Compound & Symmetry & System & Theory & Remark & Substitution energy [eV] \\
\hline
SnGe₃Si & Cm & substitutional Al on the Ge site (site 4 of 6), 1 in 18 & r2SCAN+rVV10 & doubtful & 0.11 \\
Y₆AsN₂S₂ & C2/m & substitutional Sc on the Y site (site 1 of 2), 1 in 24 & HSE06 & doubtful: it includes the strain energy of another functional's geometry & 0.27 \\
BaLa₂Te₄ & Cmcm & substitutional Bi on the Te site (next to 2 Ba and 2 La), 1 in 16 & r2SCAN & - & 2.54 \\
thortveitite-type Sc₂Si₂O₇ & - & substitutional Gd on the Sc site, 1 in 8 & PET-OMat-S (machine-learned potential) & - & -0.07 \\
Mg₂AuAg & Fm3̄m & substitutional Cd on the Au site, 1 in 16 & PBEsol & doubtful & 1.10 \\
RhSbS₃ & - & substitutional Ir on the Rh site in a sheet, 1 in 8 & PBEsol & - & 0.36 \\
InAlS₂ & C2/m & substitutional N on the S site (2-fold site), 1 in 16 & r2SCAN & - & 1.76 \\
ZnIn₂VO₆ & P1 & substitutional N on the O site (site 3 of 6), 1 in 18 & r2SCAN+D3(BJ)-ATM & doubtful: it includes the strain energy of another functional's geometry & 3.17 \\
Rb₂HgGeSe₄ & I4̄ & substitutional Sr on the Rb site (8-fold site), 1 in 8 & PET-MAD-S 1.6 (machine-learned potential) & - & -1.19 \\
In₂PSb & P3m1 & substitutional Ge on the P site, 1 in 9 & r2SCAN+SOC & doubtful: it includes the strain energy of another functional's geometry & 0.75 \\
Cu₃AsS₄ & I4̄2m & substitutional O on the S site, 1 in 16 & PBEsol & - & -0.51 \\
Nb₂Ni & I4/mcm & substitutional Zr on the Nb site, 1 in 16 & HSE06 & - & -0.09 \\
TiNi₃Ge₂ & P6₃/mmc & substitutional Sn on the Ge site, 1 in 12 & TM & doubtful: it includes the strain energy of another functional's geometry & 0.70 \\
YMnCo₄ & F4̄3m & substitutional Cd on the Mn site, 1 in 4 & rev-vdW-DF2 & doubtful: it includes the strain energy of another functional's geometry & -0.25 \\
RhPd₃ & I4/mmm & substitutional Co on the Pd site (site 1 of 2), 1 in 24 & MACE-MPA-0 (machine-learned potential) & - & 0.09 \\
chalcopyrite ZnSnAs2 & I-42d & Mn substituting for Zn, 1 in 8 & MACE-MPA-0 (machine-learned potential) & - & 0.84 \\